{"compound": "interstitial N2 molecule in 5:1:6 amorphous In-Ga-Zn oxide (ratio In:Ga:Zn)", "method": "DFT-r2SCAN", "remark": "a learned potential made the glass; not checked against measurements; a lower hop is often missed; one hop doesn't show how mobile it is", "SD of the minimum one-step N2 hopping barrier across sites bordering voids (charge state 0) [eV]": 0.36}
{"compound": "amorphous In-Ga-O (In:Ga = 1:1) containing one interstitial N2 molecule", "method": "DD-PBE0", "remark": "a learned potential made the glass; not checked against measurements; a lower hop is often missed; one hop doesn't show how mobile it is", "SD of the minimum one-step N2 hopping barrier across sites bordering voids (charge state 0) [eV]": 1.05}
{"compound": "an interstitial N2 molecule in amorphous In-Ga-Zn oxide (In:Ga:Zn = 3:1:1)", "method": "DFT-HSE06", "remark": "a learned potential made the glass; not checked against measurements; a lower hop is often missed; one hop doesn't show how mobile it is", "SD of the minimum one-step N2 hopping barrier across sites bordering voids (charge state 0) [eV]": 0.74}